| Compound | Symmetry | Functional | Cell length a [Å] | Volumetric mass density [g/cm^3] | Mean nearest-neighbour (NN) spacing [Å] |
|---|---|---|---|---|---|
| HgPb₂H₆ | #139 | DFT (PBEsol) | 4.208 | 9.541 | 2.095 |